## Pd<sub>8</sub>InSn<sub>2</sub> (No. 71)
N12 results
remark: doubtful: it includes the strain energy of another functional's geometry
formation energy per atom: -0.54 eV per atom

## TiTa<sub>3</sub>O<sub>6</sub> (No. 148), neutral H in an interstitial position (H<sub>i</sub>), 40-atom host supercell, chemical potentials taken from the elemental phases
LDA results
remark: doubtful: it includes the strain energy of another functional's geometry
energy of formation: -0.57 eV

## chromium sesquioxide, film, in (010) orientation,, about 8 Å thick, with manganese in place of the outermost chromium
r2SCAN results
total magnetic moment per atom: 1.40 μB/atom

## B<sub>3</sub>N<sub>2</sub>As (No. 155)
r2SCAN+D3(BJ) results
formation energy per atom: -0.57 eV per atom

## Ti2TaCo3 (Imma), (001) surface, 5.9 Å film
PET-OMat-S (machine-learned potential) results
specific surface energy: 2.02 J/m²

## Sc<sub>4</sub>RuInGa<sub>2</sub> (No. 166), neutral vacant Ga site (VGa), 32-atom host supercell, chemical potentials taken from the elemental phases
PET-MAD-S 1.6 (machine-learned potential) results
energy of formation: 1.35 eV

## ordered W<sub>0.5</sub>Mo<sub>0.5</sub>S<sub>2</sub>, ultrathin sheet
PBEsol results
electron affinity χ: 4.05 eV

## Rb<sub>2</sub>KCoH<sub>6</sub> (No. 225), (110)-oriented surface, 5.9-Å-thick slab
HISS results
electron affinity χ: 1.12 eV